Computed values

monoclinic Sr₂Au₂Zn₃Si₃ (C2, no. 5) by PBEsol -> density ρ 7.252 g/cc, average distance from each atom to its closest neighbor 2.660 Å, a-axis length 6.060 Å, unit-cell parameter b 10.64 Å, unit-cell parameter c 6.035 Å, angle β between the conventional lattice vectors a and c 90.21 deg